HSEsol run on (100)-oriented Ni2FeNb surface [I4/mmm], film thickness 3.6 Å (remark: doubtful) finished: work function φ = 4.28 eV
PBEsol run on (100)-oriented CoTi3 surface [Imm2], film thickness 7.1 Å finished: work function φ = 3.71 eV
mBEEF run on (100)-oriented GaZn2La3 surface [Cmmm], film thickness 10.5 Å finished: work function φ = 2.93 eV
r2SCAN+SOC run on (101)-oriented AgPd4Ca5 surface [P4/mmm], film thickness 6.9 Å finished: work function φ = 3.20 eV
PBEsol run on Pd2Zn5 [P4/mbm], (100) surface, 8.7 Å film finished: work function φ = 4.52 eV
SCAN+rVV10 run on (001)-oriented Rh2Si surface [Pnma], film thickness 11.1 Å finished: work function φ = 4.85 eV
PBEsol run on GdCo2B2C [I4/mmm], (100) surface, 7.0 Å film finished: work function φ = 4.25 eV
r2SCAN run on (001)-oriented Ga4CoCa surface [Pmma], film thickness 13.5 Å finished: work function φ = 3.14 eV